We ran r2SCAN on SrCaSn2TeS3 [Pm] (remark: doubtful) and found that its mean electronic relative permittivity is 7.197 and its long-wavelength refractive index (mean over directions) is 2.683.
When AcInSe2 [R-3m] is calculated with PBEsol (remark: doubtful), the mean electronic relative permittivity is 8.551 and the long-wavelength refractive index (mean over directions) is 2.924.
We ran PBEsol on Mg4GeSe4S [Cm] and found that its mean electronic relative permittivity is 10.89 and its long-wavelength refractive index (mean over directions) is 3.300.
When BeInAlSe3S [P1] is calculated with r2SCAN, the mean electronic relative permittivity is 5.809 and the long-wavelength refractive index (mean over directions) is 2.410.
We ran PBEsol on Ca4AsS2Cl [I4/mmm] (remark: doubtful) and found that its mean electronic relative permittivity is 6.077, its mean lattice thermal conductivity at 300 K is 9.031 W/(m K), its lattice thermal conductivity across the c axis at 300 K is 10.57 W/(m K), its lattice thermal conductivity along the c axis at 300 K is 5.963 W/(m K), its mean lattice thermal conductivity at 300 K with a single isotope of each element is 9.232 W/(m K) and its long-wavelength refractive index (mean over directions) is 2.465.
We ran PBEsol on Zn6Se5O [P31m] (remark: doubtful) and found that its mean electronic relative permittivity is 7.504, its mean lattice thermal conductivity at 300 K is 8.585 W/(m K), its lattice thermal conductivity across the c axis at 300 K is 8.352 W/(m K), its lattice thermal conductivity along the c axis at 300 K is 9.049 W/(m K), its mean lattice thermal conductivity at 300 K with a single isotope of each element is 8.890 W/(m K) and its long-wavelength refractive index (mean over directions) is 2.739.
When Cd2Mg2SSe3 [P3m1] is calculated with PBEsol (remark: doubtful), the mean electronic relative permittivity is 5.731 and the long-wavelength refractive index (mean over directions) is 2.394.
We ran GAM on Sr2HfPtO6 [C2/m] (+3% biaxial strain in the (001) plane, other dimensions held) and found that its mean electronic relative permittivity is 5.738 and its long-wavelength refractive index (mean over directions) is 2.395.
When PbZn3TeS3 [Pm] is calculated with PBEsol, the mean electronic relative permittivity is 8.205 and the long-wavelength refractive index (mean over directions) is 2.865.
When KZrO3 [C2/m] is calculated with r2SCAN, the mean electronic relative permittivity is 3.641 and the long-wavelength refractive index (mean over directions) is 1.908.
When InGa4AlN6 [P3m1] is calculated with PBEsol (remark: doubtful), the mean electronic relative permittivity is 6.185, the mean lattice thermal conductivity at 300 K is 80.74 W/(m K), the lattice thermal conductivity across the c axis at 300 K is 101.9 W/(m K), the lattice thermal conductivity along the c axis at 300 K is 38.42 W/(m K), the mean lattice thermal conductivity at 300 K with a single isotope of each element is 87.51 W/(m K) and the long-wavelength refractive index (mean over directions) is 2.487.
We ran r²SCAN+D3(BJ) on KNaTiF6 [P312] and found that its mean electronic relative permittivity is 1.966, its long-wavelength refractive index (mean over directions) is 1.402 and its birefringence (extraordinary less ordinary index) is -0.019.